tetragonal MgBi$_2$ intermetallic [P4/nmm, tetragonal]; r2SCAN+rVV10; interband ε2 (0.5 eV): 205; interband ε2 (0.75 eV): 75; interband ε2 (1 eV): 32; interband ε2 (1.25 eV): 18; interband ε2 (1.5 eV): 11; interband ε2 (2 eV): 8.5
monoclinic calcium silver tin selenide (CaAgSn$_2$Se$_4$) [P2/m, monoclinic]; r2SCAN+rVV10; interband ε2 (0.5 eV): 11; interband ε2 (0.75 eV): 15; interband ε2 (1 eV): 6.3; interband ε2 (1.25 eV): 1.9; interband ε2 (1.5 eV): 4.8; interband ε2 (2 eV): 5.7
cubic MgHfIr$_2$ intermetallic [Fm$\bar{3}$m, cubic]; r²SCAN; interband ε2 (0.5 eV): 86; interband ε2 (0.75 eV): 76; interband ε2 (1 eV): 64; interband ε2 (1.25 eV): 52; interband ε2 (1.5 eV): 39; interband ε2 (2 eV): 14
Ba2Pt3InGa4 [P-4m2]; r²SCAN; interband ε2 (0.5 eV): 61; interband ε2 (0.75 eV): 44; interband ε2 (1 eV): 33; interband ε2 (1.25 eV): 27; interband ε2 (1.5 eV): 23; interband ε2 (2 eV): 16
orthorhombic Ag$_2$SbSe$_2$S [Cmc2$_1$, orthorhombic]; r2SCAN+rVV10; interband ε2 (3 eV): 8.5; interband ε2 (5 eV): 7.2
Ca3Ga4 [Immm]; r²SCAN; interband ε2 (3 eV): 8.8; interband ε2 (5 eV): 5.6
tetragonal titanium nickel silicide (TiNi$_2$Si$_3$) [I4/mmm, tetragonal]; r²SCAN; interband ε2 (0.5 eV): 41; interband ε2 (0.75 eV): 27; interband ε2 (1 eV): 23; interband ε2 (1.25 eV): 26; interband ε2 (1.5 eV): 29; interband ε2 (2 eV): 22
monoclinic Ta$_2$PdSe$_4$S$_2$ [C2/m, monoclinic]; r2SCAN+rVV10; interband ε2 (3 eV): 12; interband ε2 (5 eV): 12
tetragonal La$_2$MgPt$_4$Zn$_3$ intermetallic [P$\bar{4}$m2, tetragonal]; r²SCAN; interband ε2 (3 eV): 11; interband ε2 (5 eV): 6.1
tetragonal ScHfPd$_2$ intermetallic [P4/mmm, tetragonal]; r²SCAN; interband ε2 (3 eV): 3.8; interband ε2 (5 eV): 13
tetragonal Ti$_2$Pd$_9$Sn intermetallic [P4/mmm, tetragonal]; r²SCAN; interband ε2 (0.5 eV): 15; interband ε2 (0.75 eV): 57; interband ε2 (1 eV): 41; interband ε2 (1.25 eV): 46; interband ε2 (1.5 eV): 50; interband ε2 (2 eV): 42
monoclinic barium gold germanide (Ba$_2$Au$_2$Ge) [C2/m, monoclinic]; r²SCAN; interband ε2 (0.5 eV): 32; interband ε2 (0.75 eV): 34; interband ε2 (1 eV): 22; interband ε2 (1.25 eV): 23; interband ε2 (1.5 eV): 20; interband ε2 (2 eV): 12
tetragonal MgZr$_2$Rh$_3$ intermetallic [P4/mmm, tetragonal]; r²SCAN; interband ε2 (0.5 eV): 65; interband ε2 (0.75 eV): 41; interband ε2 (1 eV): 34; interband ε2 (1.25 eV): 26; interband ε2 (1.5 eV): 19; interband ε2 (2 eV): 14
tetragonal Ru$_2$HfAl intermetallic [P4/mmm, tetragonal]; r²SCAN; interband ε2 (0.5 eV): 23; interband ε2 (0.75 eV): 13; interband ε2 (1 eV): 9.1; interband ε2 (1.25 eV): 6.5; interband ε2 (1.5 eV): 8.0; interband ε2 (2 eV): 12
rhombohedral zinc phosphide (Zn$_6$P$_5$) [R$\bar{3}$c, rhombohedral]; r²SCAN; interband ε2 (3 eV): 14; interband ε2 (5 eV): 13
Pd3Ag2Se2 [C2/m]; r²SCAN; interband ε2 (0.5 eV): 55; interband ε2 (0.75 eV): 38; interband ε2 (1 eV): 32; interband ε2 (1.25 eV): 26; interband ε2 (1.5 eV): 20; interband ε2 (2 eV): 13
tetragonal SrAg$_4$Sn$_2$ intermetallic [P4$_2$/mnm, tetragonal]; r²SCAN; interband ε2 (0.5 eV): 52; interband ε2 (0.75 eV): 47; interband ε2 (1 eV): 33; interband ε2 (1.25 eV): 25; interband ε2 (1.5 eV): 20; interband ε2 (2 eV): 18
hexagonal Mg$_3$Pd intermetallic [P6$_3$/mmc, hexagonal]; r²SCAN; interband ε2 (0.5 eV): 55; interband ε2 (0.75 eV): 28; interband ε2 (1 eV): 22; interband ε2 (1.25 eV): 15; interband ε2 (1.5 eV): 8.1; interband ε2 (2 eV): 9.2
monoclinic iridium germanide (IrGe$_2$) [C2/m, monoclinic]; r²SCAN; interband ε2 (0.5 eV): 22; interband ε2 (0.75 eV): 13; interband ε2 (1 eV): 14; interband ε2 (1.25 eV): 15; interband ε2 (1.5 eV): 14; interband ε2 (2 eV): 16
orthorhombic Ni$_2$IrZn intermetallic [Pmm2, orthorhombic]; r²SCAN; interband ε2 (0.5 eV): 99; interband ε2 (0.75 eV): 58; interband ε2 (1 eV): 57; interband ε2 (1.25 eV): 45; interband ε2 (1.5 eV): 32; interband ε2 (2 eV): 23
tetragonal tantalum gallium germanide (Ta$_5$GaGe$_2$) [I4/mcm, tetragonal]; r²SCAN; interband ε2 (3 eV): 15; interband ε2 (5 eV): 12
hexagonal neodymium palladium phosphide (NdPdP) [P6$_3$/mmc, hexagonal]; r²SCAN; interband ε2 (3 eV): 8.7; interband ε2 (5 eV): 8.3
tetragonal Rh$_2$ZnGa$_2$ intermetallic [P4/mbm, tetragonal]; r²SCAN; interband ε2 (3 eV): 8.8; interband ε2 (5 eV): 9.4
trigonal Ni$_2$Ga intermetallic [P$\bar{3}$m1, trigonal]; r²SCAN; interband ε2 (3 eV): 6.5; interband ε2 (5 eV): 9.4